Computed values

Formula; Theory; Remark; Result
amorphous GeSbTe (atomic ratio Ge:Sb:Te = 22:29:49); r2SCAN with HSE06's shift; "a learned potential made the glass; this method failed a lab check: Tauc gap, between like materials"; computed Tauc gap 0.473 eV
amorphous GeAsTe (atomic ratio Ge:As:Te = 5:21:74); r2SCAN with HSE06's shift; "a learned potential made the glass; this method failed a lab check: Tauc gap, between like materials"; computed Tauc gap 0.696 eV
amorphous Si–Al–La–O–N (29.5 at.% Si, 7 at.% Al, 2.3 at.% La, 38 at.% O and 23.3 at.% N); r2SCAN+U with HSE06's shift; a learned potential made the glass; "computed Tauc gap 5.246 eV; refractive index at a wavelength of 633 nm 1.756"
amorphous GeSbTeS (atomic ratio Ge:Sb:Te:S = 24:36:26:14); r2SCAN with HSE06's shift; "a learned potential made the glass; this method failed a lab check: Tauc gap, between like materials"; computed Tauc gap 0.536 eV
amorphous AsSbTeSe (atomic ratio As:Sb:Te:Se = 21:16:13:50); r2SCAN with HSE06's shift; -; "computed Tauc gap 1.375 eV; refractive index at a wavelength of 1550 nm 3.038"
amorphous Sb50Ge17Se33; r2SCAN with HSE06's shift; "a learned potential made the glass; this method failed a lab check: Tauc gap, between like materials"; computed Tauc gap 0.519 eV
amorphous Al26.4La10.3Si2.8O60.6; r2SCAN+U with HSE06's shift; a learned potential made the glass; "computed Tauc gap 5.964 eV; refractive index at a wavelength of 633 nm 1.763"
amorphous SbTeS (atomic ratio Sb:Te:S = 59:30:11); r2SCAN with HSE06's shift; "a learned potential made the glass; this method failed a lab check: Tauc gap, between like materials"; computed Tauc gap 0.446 eV
amorphous AsTeSe (atomic ratio As:Te:Se = 5:81:14); r2SCAN with HSE06's shift; -; computed Tauc gap 0.714 eV
amorphous InGeTe (atomic ratio In:Ge:Te = 13:47:40); r2SCAN with HSE06's shift; "a learned potential made the glass; this method failed a lab check: Tauc gap, between like materials"; computed Tauc gap 0.335 eV
amorphous Sb60Ge6Se34; r2SCAN with HSE06's shift; "a learned potential made the glass; this method failed a lab check: Tauc gap, between like materials"; computed Tauc gap 0.427 eV
amorphous InGeS (atomic ratio In:Ge:S = 10:5:85); r2SCAN with HSE06's shift; -; computed Tauc gap 2.195 eV
amorphous GeSbTe (atomic ratio Ge:Sb:Te = 29:34:37); r2SCAN with HSE06's shift; "a learned potential made the glass; this method failed a lab check: Tauc gap, between like materials"; computed Tauc gap 0.419 eV
amorphous GeSbTe (atomic ratio Ge:Sb:Te = 22:43:35); r2SCAN with HSE06's shift; "a learned potential made the glass; this method failed a lab check: Tauc gap, between like materials"; computed Tauc gap 0.288 eV
amorphous InGeSbSe (atomic ratio In:Ge:Sb:Se = 16:25:11:48); r2SCAN with HSE06's shift; "a learned potential made the glass; this method failed a lab check: Tauc gap, between like materials"; computed Tauc gap 0.705 eV
amorphous SbTe (atomic ratio Sb:Te = 39:61); r2SCAN with HSE06's shift; "a learned potential made the glass; this method failed a lab check: Tauc gap, between like materials"; computed Tauc gap 0.679 eV